First-principles data

formula, space group, functional, electron-phonon coupling strength, relative contribution of the three lowest phonon branches to λ [%], superconducting transition temperature [K], superconducting Tc from anisotropic theory [K], γ (with electron-phonon mass enhancement) [mJ/(K² mol of formula units)], spin-summed density of states at the Fermi energy [per eV per atom]
strontium iridium phosphide SrIrP, No. 198, DFT (r2SCAN), 0.25, 15, 0.00, 0.00, 1.8, 0.21